The (10-10) surface of MgCd2Se3 [P-3m1] (10.3 Å film) was studied in MS2, where its EA equals 4.41 eV.

Within DFT (LDA), the (11-20) surface of InAlAsSb [R3m] (4.3 Å film) is found to have an EA of 3.77 eV.

Within DFT-PBEsol, the (0 0 1) face of Cs$_2$VF$_4$ [I4/mmm, tetragonal] (21.9 Å thick film) (remark: not the ground state; doubtful: the result may have an error that comes from the set-up or the analysis) is found to have an EA of 1.27 eV.

The (11-20) face of MgPbS$_2$ [R-3m, rhombohedral] (9.7 Å thick film) was studied in N12, where its EA equals 3.24 eV.

Within hybrid DFT (HSE06), the (1 1 0) face of LaCuO$_3$ [Pbcm, orthorhombic] (7.6 Å thick film) is found to have an EA of 3.10 eV.

A (010) slab of CaZrO$_3$ (thickness: approx. 10 Å, indexing: ordered cell, substitution: Zn for outermost Ca) was studied in HISS, where its EA equals 3.00 eV.

Within HSE12, the (0 1 0) face of KCN [Cc, monoclinic] (8.7 Å thick film) is found to have an EA of 0.58 eV.

Within HSE03+SOC, the (11-20) face of GaAl$_3$N$_3$As [P3m1, trigonal] (8.2 Å thick film) is found to have an EA of 3.59 eV.

Within DFT (r2SCAN), the (0 0 1) face of Cu$_2$HfSSe$_2$ [C2/m, monoclinic] (19.9 Å thick film) is found to have an EA of 3.88 eV.

A 2D slab of Mo$_2$S$_3$Te [C2/m, monoclinic] (1-layer) was studied in HSE06+D3 (remark: doubtful), where its EA equals 3.37 eV.

Within optPBE-vdW, the (1 0 0) face of Mg$_2$Zn$_3$S$_4$Se [I-4m2, tetragonal] (5.8 Å thick film) is found to have an EA of 3.76 eV.

Within DFT (r2SCAN), Sb$_\text{S}$ (site 1 of 2) in a sheet of TiS$_2$I$_2$ (sublattice concentration 1/12) (remark: doubtful) is found to have an EA of 4.97 eV.

Within HSE12, a (100) slab of Sr$_2$NiO$_3$Cl (~8 Å thick, outermost Ni replaced by Mn) is found to have an EA of 4.25 eV.

Within DFT-PBEsol, the (110) surface of ZrMoO4 [I41/amd] (5.3 Å film) is found to have an EA of 3.26 eV.

Within DFT-PBEsol, the (10-11) face of Ac$_2$S$_2$Te [P-3m1, trigonal] (11.1 Å thick film) is found to have an EA of 1.68 eV.

A sheet of CrAlSe3 [Cmc21] (2 layers) was studied in DFT (r2SCAN), where its EA equals 5.11 eV.

Within DFT-PBEsol, the (0 1 0) face of In$_2$Ga$_2$P$_3$As [Cm, monoclinic] (6.0 Å thick film) is found to have an EA of 4.47 eV.

Within HISS+SOC, the (100) surface of Na2TlPS4 [I-42m] (14.1 Å film) is found to have an EA of 3.22 eV.

Within HSEsol, the (110) surface of Fr2Se [Fm-3m] (6.0 Å film) is found to have an EA of 1.36 eV.

Within DFT (LDA), the (0 0 1) face of low-temperature orthorhombic NaCN [Pmmn, orthorhombic] (4.9 Å thick film) is found to have an EA of 2.27 eV.

The (11-20) face of SrBeSbH [P3m1, trigonal] (4.2 Å thick film) was studied in HISS+SOC, where its EA equals 2.59 eV.

The (11-20) surface of Ge5SSe3Te [R3m] (4.0 Å film) was studied in HISS, where its EA equals 3.81 eV.

A 2D slab of MoReS$_4$ [Pm, monoclinic] (2L) was studied in rev-vdW-DF2, where its EA equals 4.39 eV.

A 2D slab of Al$_2$Se$_3$ [P3m1, trigonal] (2L) was studied in HLE17 (remark: doubtful), where its EA equals 7.76 eV.

Within DFT-PBEsol, the (0 1 0) face of Mg$_2$CdSe$_3$ [Cc, monoclinic] (6.3 Å thick film) is found to have an EA of 3.73 eV.

Within WC, the (010) surface of NaAuI3 [C2/m] (8.1 Å film) is found to have an EA of 5.38 eV.

Within DFT (r2SCAN), the (100) surface of In2Ga3P4As [Imm2] (4.0 Å film) is found to have an EA of 3.79 eV.

Within HSE12s, the (010) surface of Sn5GeSe6 [C2/m] (12.5 Å film) is found to have an EA of 3.75 eV.

A 2D slab of SiAsS [P-1, triclinic] (2L) was studied in HSE03, where its EA equals 3.72 eV.

Within DFT (LDA), the (100) surface of CsHO [Pnma] (11.0 Å film) is found to have an EA of 1.10 eV.

The (1 0 0) face of LiCaBi [Pnma, orthorhombic] (11.5 Å thick film) was studied in DFT (r2SCAN) (remark: doubtful: the cell's symmetry or starting geometry may have kept it from a lower structure), where its EA equals 2.71 eV.

The (0001) face of corundum-type In$_2$O$_3$ [R-3c, rhombohedral] (9.7 Å thick film) was studied in LAK, where its EA equals 4.36 eV. In experiments on In2O3 (Ia-3), the electron affinity is 4.45 eV.